When the reaction Co(acac)* → Co* + acac* on Co/Si-terminated CoSi2(110) (acac: acetylacetonate) is calculated with rev-vdW-DF2 (remark: the barrier may be too low, as DFT didn't follow the whole path), the stretched Co-C bond length in the TS geometry (bond breaking) is 2.84 Å, the magnitude of the TS imaginary frequency with the slab atoms held fixed is 59 cm⁻¹, the total net Bader charge of the adsorbed species in the TS geometry is -2.26 e and the ΔZPE‡ (forward) is 0.00 eV.